{"compound": "InGaZnO4 (amorphous)", "system": "O atom (bonded to 1 Ga and 2 Zn; 3.24 Å from the defect) at an O vacancy (charge 0; the missing O was bonded to 2 In and 1 Zn; nearest metals Zn at 1.7 Å, In at 1.8 Å, In at 2.2 Å, Zn at 2.7 Å and Zn at 3.1 Å)", "method": "HSE06 on r²SCAN geometries", "remark": "such values missed their lab check; a learned potential made the glass", "nuclear quadrupole coupling constant C_Q of ¹⁷O [MHz]": 5.32}